Formula & Symmetry & Case & Theory & Remark & E$_{surf}$ [J/m2] \\
\hline
In2BiO5 & C2/c & (110) surface, 10.0 Å film & BEEF-vdW & doubtful: it includes the strain energy of another functional's geometry & 1.15 \\
Ir$_{4}$Al (100) & I4/m & 9.0 Å thick film & HSE06 & doubtful: it includes the strain energy of another functional's geometry & 3.33 \\
MoIr$_{3}$Al$_{2}$ (110) & P4/mmm & 6.1 Å thick film & r²SCAN+SOC & - & 2.68 \\
Cd2SPo & I-42d & (110) surface, 6.7 Å film & HSE06 & - & 0.27 \\
HfNi$_{2}$Te$_{3}$ (001) & C2/m & 14.2 Å thick film & PET-OMat-S (machine-learned potential) & - & 0.35 \\
HfTaSi (100) & P4/nmm & 9.5 Å thick film & HSE06 & doubtful: it includes the strain energy of another functional's geometry & 2.69 \\
TaIrCo (10-10) & P6$_{3}$/mmc & 14.6 Å thick film & HISS+SOC & doubtful: it includes the strain energy of another functional's geometry & 2.81 \\
Ti$_{4}$IrAu (110) & P4/mmm & 4.3 Å thick film & PBEsol & - & 2.16 \\
Sc$_{2}$Ti$_{2}$Ge$_{2}$N (100) & I4/mmm & 8.0 Å thick film & PBEsol & - & 1.79 \\
NaSrBi (10-10) & P-62m & 21.6 Å thick film & HSE06 & - & 0.61 \\
Co$_{2}$NiAgAl$_{4}$ (100) & Cmmm & 15.1 Å thick film & r2SCAN & - & 1.89 \\
Rb$_{3}$O$_{4}$F (100) & I4/mmm & 8.1 Å thick film & HSEsol & doubtful: it includes the strain energy of another functional's geometry & 0.17 \\